| Formula | Symmetry | System | Theory | Remark | Heat of formation [eV/atom] | lab value |
|---|---|---|---|---|---|---|
| P2S3 | Pnma | - | PET-OMat-S+D3(BJ) (machine-learned potential) | - | -0.14 | P2S3 (phase not stated): formation enthalpy = -19.2 kcal/mol (298 K) |
| ZnSiO3 | Amm2 | - | hybrid DFT (HSE06) | - | -2.32 | ZnSiO3 (phase not stated): formation enthalpy = -294.6 kcal/mol (298 K) |
| BaCaTa2O6 | P4/mmm | - | r2SCAN+rVV10 | doubtful: it includes the strain energy of another functional's geometry | -3.17 | - |
| LaGaSbBi | C2221 | - | r2SCAN-L | doubtful: it includes the strain energy of another functional's geometry | -0.72 | - |
| CoTi2S4 | C2/m | - | optB88-vdW | doubtful: it includes the strain energy of another functional's geometry | -1.33 | - |
| CuAgZnBr4 | P1 | P1 ordered phase, 50% dissimilar pairs | DFT (r2SCAN) | - | -0.75 | - |
| C24H10F24N10Rh2 | P-1 | - | hybrid DFT (HSE06) | doubtful: it includes the strain energy of another functional's geometry | -0.78 | - |
| SrNi2Sb2 | I4/mmm | - | DFT-PBEsol | - | -0.55 | - |
| La2TiZnSb2O2 | P-4m2 | - | DFT (r2SCAN) | - | -1.97 | - |
| Bi2In2Sb2Se9 | C2/m | - | SCAN+rVV10 | - | -0.38 | - |
| CaAu5Si2 | Immm | - | MACE-MPA-0 (machine-learned potential) | - | -0.31 | - |
| In2BiSe | Fd-3m | - | DFT (r2SCAN) | - | -0.23 | - |